Within DFT-HSE06, Zn on Al's site next to interstitial Cu in alpha-Al2O3 (space group R-3c) (charge +1, spin 1/2, about C1 symmetry, nucleus: Cu with 6 O at 1.95 to 2.09 Å, 1 Zn at 2.18 Å and 1 Al at 2.28 Å, part of the defect and with the most spin) (remark: transition-metal guests' couplings missed their lab check; the orbital term is left out, and may be large) is found to have an anisotropic part (A∥ − A_iso)/2 of the ⁶³Cu hyperfine interaction of -277 MHz.